Simulation summary

Ir2CuGa3 in C2
functional: r2SCAN
mass density: 13.17 g/cm3
energy above the lowest-energy combination of other phases: 75 meV per atom
energy of cohesion: 4.79 eV/atom
D(EF): 0.12 per eV per atom

SnLa3LiTe3 in #11
functional: r²SCAN+rVV10
mass density: 5.76 g/cm3
energy above the lowest-energy combination of other phases: 46 meV per atom
energy of cohesion: 4.66 eV/atom
D(EF): 0.05 per eV per atom

defect chalcopyrite CdAl2Se4 in I-4
functional: r2SCAN
mass density: 4.40 g/cm3
energy above the lowest-energy combination of other phases: -24 meV per atom
energy of cohesion: 3.60 eV/atom
observed: density 4.54 g/cm³ (defect chalcopyrite)

MgCa3S4 in #221
functional: r²SCAN+rVV10
mass density: 2.62 g/cm3
energy above the lowest-energy combination of other phases: 56 meV per atom
energy of cohesion: 4.83 eV/atom

Ir2Sc6O in #14
functional: r2SCAN
mass density: 6.65 g/cm3
energy above the lowest-energy combination of other phases: 35 meV per atom
energy of cohesion: 5.88 eV/atom
D(EF): 0.72 per eV per atom

C11b PdZr2
functional: r2SCAN
mass density: 7.99 g/cm3
energy above the lowest-energy combination of other phases: -35 meV per atom
energy of cohesion: 5.65 eV/atom
D(EF): 0.61 per eV per atom
observed: PdZr2 (amorphous): density 7.97 g/cm³ (melt-spun metallic glass, nominal composition)

Ni2ZnGe in Fm-3m
functional: r2SCAN
mass density: 8.99 g/cm3
energy above the lowest-energy combination of other phases: 49 meV per atom
energy of cohesion: 3.86 eV/atom
D(EF): 0.44 per eV per atom

LaYC2As in P4/mmm
functional: r2SCAN
mass density: 5.36 g/cm3
energy of cohesion: 6.15 eV/atom
D(EF): 0.291 per eV per atom